Computed values

## pristine (100) facet of Cu, ordered monolayer of the alkyne C14H26 (R-C≡CH → RCC* + ½ H2, R = dodecyl)
r²SCAN+rVV10 on rev-vdW-DF2 geometries results
remark: not checked against measurements; a small difference, which magnifies errors
reaction energy per added molecule (on going from 3.94 to 4.51 per nm², negative if favourable): -1.6 eV
reaction energy per added molecule (on going from 4.51 to 5.26 per nm², negative if favourable): -2.1 eV